Computed values

| compound | space group | system | theory | result |
|---|---|---|---|---|
| CuRhO₂ | P6₃/mmc | temperature: 300 | GGA-PBEsol | lattice thermal conductivity in its best direction at 300 K by the Boltzmann equation in PBEsol 69.60 W/(m K); mean lattice thermal conductivity with one isotope of each element at 300 K by the Boltzmann equation in PBEsol 72.01 W/(m K); share of the heat-carrying phonons' scattering that is by four-phonon collisions at 300 K by the Boltzmann equation in PBEsol 15 %; free path beyond which half of the heat is carried at 300 K by the Boltzmann equation in PBEsol 89.9 nm |
| SrTa₂S₄ | Imm2 | temperature: 300 | GGA-PBEsol | lattice thermal conductivity in its best direction at 300 K by the Boltzmann equation in PBEsol 17.80 W/(m K); lattice thermal conductivity in PBEsol at 300 K in the worst direction 5.22 W/(m K); ratio of the lattice thermal conductivity in PBEsol at 300 K in the best direction to that in the worst 3.4; mean lattice thermal conductivity with one isotope of each element at 300 K by the Boltzmann equation in PBEsol 12.60 W/(m K); mean width of the phonons, as a share of their frequency, at 300 K by the Boltzmann equation in PBEsol 0.5 %; free path beyond which half of the heat is carried at 300 K by the Boltzmann equation in PBEsol 69.6 nm |